Simulation summary

Calculations on an O atom (bonded to 1 In, 1 Ga and 1 Zn; 2.44 Å from the defect) at interstitial H (charge -1; as H on metal; nearest metals Zn at 1.7 Å, In at 1.8 Å, Ga at 2.8 Å, Ga at 2.9 Å and Ga at 3.4 Å) in amorphous In-Ga-Zn oxide (In:Ga:Zn = 1:4:1) with HSE06 on r²SCAN geometries (remark: such values missed their lab check; a learned potential made the glass; usually not the lowest form at this charge; the sign means little, as η is near 1) yield a ¹⁷O quadrupolar coupling constant C_Q of -3.93 MHz.

Calculations on the gas-phase dissociative ionization e⁻ + MgCp(OSiMe3) → Mg(OSiMe3)⁺ (rearranged) + Cp + 2 e⁻ with ωB97M-V//ωB97X-D3(BJ) (remark: not checked against measurements) yield an E$_{th}$ (thermochemical, 0 K) of 10.55 eV.

With HSE06 on r²SCAN geometries, we obtain for an O atom (bonded to 3 Ga; 3.30 Å from the defect) at interstitial H (charge +1; as a hydroxyl; nearest metals Ga at 2.5 Å, Ga at 2.6 Å, Ga at 3.1 Å, Ga at 3.4 Å and Ga at 3.5 Å) in amorphous GaZnO_x (Ga/Zn = 5/1) (remark: such values missed their lab check; a learned potential made the glass) a ¹⁷O quadrupolar coupling constant C_Q of 5.81 MHz.

With r²SCAN ΔSCF on r²SCAN+rVV10 geometries, we obtain for a Sn atom (bonded to 4 Cl, and to 2 O of the surface) of intact adsorbed SnCl4 on OH-terminated amorphous HfO$_{2}$ (6.7 OH nm⁻²) (surface concentration Γ = 0.84 nm⁻²) (remark: its lab check passed, but had no case like this; one small patch, and a learned potential made the glass; its calibration, in a metal, may not carry over) a binding energy E$_{b}$ of the tin 3d5/2 level with respect to the vacuum level of the surface without adsorbates (calibrated to one measured line) of 491.97 eV.

With HSE06, we obtain for C replacing Si near the SiO$_{2}$/4H-SiC interfaces on both polar faces (model 3) (interface 1, 4H-SiC (0001) (Si face)/amorphous SiO$_{2}$, d = 5.1 Å into the SiO$_{2}$, site bonded to 4 O atoms) (remark: one site in one model; one charge is only metastable; this method missed its lab check) a (0/-1) charge transition level above the VBM of 4H-SiC of 3.44 eV, a 0/-1 ionization level below the CBM of 4H-SiC of -0.30 eV, a (0/-1) charge transition level above the VBM of amorphous SiO$_{2}$ of 6.11 eV and a trap depth below the conduction band of amorphous SiO$_{2}$, 0/-1 transition of 1.37 eV.

Calculations on [Co(C$_{3}$H$_{4}$N$_{2}$)$_{2}$(OH)(H$_{2}$O)$_{3}$]⁺ in aqueous solution (octahedral, quartet, ligand bound by 2 ring N, protonated at ring N ×2; ligand, in any protonation state: pyrazole) with B3LYP-D4/C-PCM with no outer waters yield a d(Co–N_ring) of 2.121 Å, a d(Co–OH) of 1.979 Å, a shortest Co–O(water) distance of 2.227 Å and a longest Co–water bond distance of 2.232 Å.

Calculations on Au_Ga at the Ga core of the Lomer edge dislocation in gallium arsenide (F$\bar{4}$3m, cubic) (Burgers vector 1/2⟨110⟩, line along ⟨110⟩, glide plane (001), core structure: 5/7 ring, one defect per 16.0 Å of line) with r2SCAN (remark: not checked against measurements; includes the potential of a charged line, which depends on the cell; the crystal between the cell's cores is strongly sheared) yield a (+1/0) transition level above the bulk valence band maximum for the defect at the dislocation core of 0.32 eV.

With r²SCAN+rVV10, we obtain for wurtzite AlN with In on 12.5% of the cation sites and La on 12.5% of the cation sites (stress-free, one quasi-random Al36In6La6N48 cell, uniform polarization reversal through the layered hexagonal structure) (remark: not checked against measurements) a polarisation switching barrier of 306.0 meV per formula unit, an energy difference between the reversed and initial states at fixed dopant positions of 6.3 meV per formula unit and a spontaneous polarisation along c, taken as half the switched charge of 121.0 μC/cm².

Calculations on an O atom (bonded to 1 In, 1 Ga and 2 Zn at 1.98 to 2.19 Å) in In-Ga-Zn oxide (amorphous, 2:1:2 metal atomic ratio) (pristine, quenched model 5) with HSE06 on r²SCAN geometries (remark: such values missed their lab check; a learned potential made the glass) yield a ¹⁷O quadrupolar coupling constant C_Q of 2.44 MHz.

With HSE06, we obtain for V_Si near the Si$_{2}$N$_{2}$O/Si(001) interface (3.5 Å from interface 2 into the Si, bonded to 4 Si atoms) (remark: one site in one model; includes a wider rearrangement of the stack; the carrier is trapped on other atoms nearby; this method missed its lab check; includes rebonding) an ε$_{vert}$(-2→-1) − E$_{V}$(Si) of 0.71 eV, a Franck-Condon shift in the final state of the -2 → -1 charge transition of 0.27 eV and a ΔQ between the relaxed geometries of charge states -1 and -2 of 8.4 amu^½ Å.

Calculations on a Mo atom (in ClMoO2; bonded to 2 O and Cl, and to 2 W of the surface) of reacted MoO2Cl2 (split into ClMoO2 (on W) and Cl (on W)) on W(110)-(2×1)-O (θ = 1/2, 3-fold hollow sites) (surface concentration Γ = 0.88 nm⁻²) with r²SCAN+rVV10 (remark: other products may be lower) yield a smallest bonded Mo–O distance of 1.72 Å, a length of the longest molybdenum–oxygen bond of 2.06 Å, a d(Mo–Cl) of 2.26 Å, a min. Mo-W bond length (to surface) of 2.55 Å, a longest Mo–W bond length to the surface of 2.86 Å and a height h above the top non-H atom of the adsorbate-free slab of 1.1 Å.

Calculations on the point defect Zn$_\text{Zr}$ in m-zirconia (total magnetization (μB): 2 for q = +2, 1 for q = +1) with HISS (remark: the same atoms are lower as another defect; one charge is never the lowest (negative U); the host itself traps this carrier about as well; this method missed its lab check) yield a (+2/+1) double donor level above the valence band of 1.20 eV and a (+2/+1) double donor level below the conduction band of 4.94 eV.

With RPBE//rev-vdW-DF2, we obtain for the reaction Si2H6* → 2 SiH3* on Ir(111) precovered with 2.5 Me-amd per nm² (1.61 nm² cell, Me-amd: N,N'-dimethylacetamidinate) (remark: the path may rise further; any barrier to entering the layer is left out; only an estimate, as no saddle converged) an apparent activation barrier, referenced to the gas-phase reactant of 1.64 eV.

With r²SCAN+rVV10, we obtain for the band of the wag of NH2 bonded to Hf and Si (the highest in wavenumber of 3 such; one mode per cell) at the reacting site after the step N-HfCl3* + N2H4 → N-HfCl2(NHNH2)* + HCl (earlier: HfCl4 binds at N-H and loses Cl as HCl) on β-Si3N4(0001) with 6.0 NH2 and 6.0 NH per nm² (1.5 nm² cell) (remark: the product may have lower forms) a portion of the band attributable to the stated motion of 73 %.

Calculations on the Ca$_\text{Ga}$-S$_\text{N}$ complex in gallium nitride (total magnetization (μB): 1 for q = +1, 0 for q = 0) with HISS (remark: such values missed their lab check) yield a lattice relaxation energy in charge state +1, starting from the relaxed structure of charge state 0 of 0.68 eV, a Huang–Rhys factor for lattice relaxation after the charge-state change 0 → +1, evaluated in charge state +1 of 18, an effective phonon frequency ħΩ for charge state +1 in the +1/0 configuration coordinate diagram of 33 meV, a lattice relaxation energy in charge state 0, starting from the relaxed structure of charge state +1 of 0.75 eV, a Huang–Rhys factor for lattice relaxation after the charge-state change +1 → 0, evaluated in charge state 0 of 18 and an effective phonon frequency ħΩ for charge state 0 in the +1/0 configuration coordinate diagram of 37 meV.

With HSE06, we obtain for the point defect Ru$_\text{i}$ in corundum (alumina) (charge +3, spin 1/2, about C1 symmetry, nucleus: O with 3 Al at 1.86 to 2.11 Å and 1 Ru at 1.93 Å, 1.93 Å from the atom with the most spin) an a$_{iso}$(¹⁷O) of -4.93 MHz, an anisotropic ¹⁷O hyperfine coupling constant b (A∥ = a + 2b) of -10.7 MHz, a quadrupolar coupling constant χ of oxygen-17 of -3.39 MHz, a η$_{Q}$ of 0.78, a Voronoi atomic spin population ρ of 0.058 electrons and a spin-up minus spin-down s occupation in the atom's PAW sphere of 0.001 electrons.

With PBEsol on rescaled r²SCAN geometries, we obtain for a pair of substitutional molybdenum (replacing aluminum) and interstitial nitrogen atoms in aluminum (Fm$\bar{3}$m, cubic) (108-site supercell, pair separation 4.29 Å, 1 common host neighbor, N coordinated by 4 Al) (remark: not checked against measurements; the interaction reaches far, so further shells and periodic images may matter; may not be converged with the k-mesh) a binding energy E$_{b}$ (positive values indicate an attractive interaction) of 0.106 eV.

With HISS, we obtain for Ga on Si's site next to Sn on Si's site in diamond cubic Si (Fd-3m) (net spin 0 μB at charge +1 and 1 μB at charge 0) (remark: one charge would lose its carrier to a band; such values missed their lab check) a vertical PL energy, conduction band electron captured by the defect at q = +1 of 1.34 eV and a vertical photoionization energy for hole emission from charge state +1 of 0.08 eV.

With r2SCAN, we obtain for an O atom (bonded to 3 In and 1 Zn at 2.05 to 2.20 Å) in amorphous In-Zn oxide (In:Zn = 2:1) (defect-free, quenched sample 8) (remark: such values missed their lab check; a learned potential made the glass) a ¹⁷O quadrupolar coupling constant C_Q of -2.28 MHz and an asymmetry parameter η of the electric field gradient tensor of 0.14.

Calculations on an ordered monolayer of the carboxylic acid C12H25NO2 (R-COOH → RCOO* + ½ H2, R = 11-aminoundecyl) on bare (0001)-oriented ruthenium surface (areal density 3.97 nm⁻², 1-molecule supercell) with optB88-vdW on rev-vdW-DF2 geometries (remark: not checked against measurements; noisy by about 0.05 eV) yield a Φ$_{bare}$ of 5.32 eV.

Calculations on CO adsorbed on α-quartz SiO2(10-10) with 7.6 vicinal silanols per nm² (coverage 0.76 per nm², intact) with r²SCAN+rVV10 yield a shortest nonbonded C···H distance between adsorbate C and surface H of 2.08 Å and a largest change in C–O bond distance upon adsorption of -0.003 Å.

With optB86b-vdW on r²SCAN geometries, we obtain for vacancy-mediated nickel diffusion in niobium trialuminide (I4/mmm, tetragonal) (substitutional on the Al site, paired with V_Al) (remark: the same calculation in r2SCAN missed its lab check) a diffusion activation energy at constant vacancy concentration of 1.92 eV.

With r2SCAN, we obtain for an O atom (bonded to 3 In and 1 Zn; 3.64 Å from the defect) at interstitial H (charge -1; as a hydroxyl; nearest metals Zn at 2.3 Å, In at 2.5 Å, Zn at 2.5 Å, Zn at 2.7 Å and In at 3.0 Å) in amorphous InZnO_x (In/Zn = 1/1) (remark: not checked against measurements; a learned potential made the glass; it may ionize in a larger cell; metals trap two of the electrons, and in HSE06 such forms are almost never as stable as charge +1; includes a lasting rearrangement of the glass; without the cell's charged background, about 0.2 eV higher per unit of positive charge; with the core hole its sign may differ) an O 1s XPS binding energy shift (initial-state approximation) referenced to the mean of all O sites in the defect-free film of 0.25 eV and an O 1s binding energy shift in the initial-state approximation, relative to the same atom without the defect of -0.22 eV.

With PBEsol, we obtain for the point defect Ni$_\text{Ta}$ in cubic tantalum carbide (remark: it may have changed its form; not checked against measurements) an E$_{f}$(ε) − E$_{f}$(0) for biaxial strain ε = -2% in the (001) plane of -210 meV.